Calculated properties

1. Cu3HgAl8 (space group Pm-3m): r²SCAN calculated energy band gap 0.00 eV
2. CdAlSbSe (space group R3m): PBEsol+D3(BJ) calculated energy band gap 0.49 eV
3. CaB2S4 (space group Cccm): HSE06 calculated energy band gap 3.27 eV
4. CuAgGa2S2Se2 (space group P1): evGW0@r2SCAN calculated energy band gap 1.30 eV